First-principles data

## TiVP [Pnma]
r²SCAN results
formation energy: -1.2 eV per atom

## TbIrGe [Pnma]
PBE results
formation energy: -0.9 eV per atom

## Cs2NiSe6 [C2/m]
HSE06 results
theoretical band gap: 1.3 eV

## yttrium magnesium sulfide (Y₂MgS₄) [Cmc2₁]
HSE06 results
theoretical least direct gap: 2.70 eV
density: 3.64 g/cm³
energy above competing phases: 26 meV/atom
lab value: density 3.63 g/cm³ (MnY2S4 type, X-ray)

## beta-hafnium nitride iodide
HSE06 results
theoretical least direct gap: 2.99 eV

## Na2SrBi2O5 [P1]
r2SCAN+rVV10 results
theoretical band gap: 2.8 eV

## titanium chromium carbide (TiCrC₂) [P6₃/mmc]
r²SCAN results
shear modulus: 180 GPa
Young's modulus: 447 GPa

## Ba2HfReO6 [P4/mmm]
r²SCAN results
net magnetic moment: 0.0 μB per atom